MgHgSn2P4 (space group I-4), uniaxial [001] strain of -1.6% | DFT-r2SCAN (remark: without LO-TO splitting) | highest phonon wavenumber at q = 0 (without LO–TO splitting) 366 cm^-1
Ag3NbS4 (space group I-43m) | DFT-r2SCAN | average electron effective mass 0.58 mₑ